Computed values

Compound; Symmetry; Theory; Result
Y₃HfN₄; No. 65; r2SCAN meta-GGA; volume 13.7 Å³/atom
PdV₂O₆; No. 2; r2SCAN+U; "shear modulus 20 GPa; Young's modulus 51 GPa"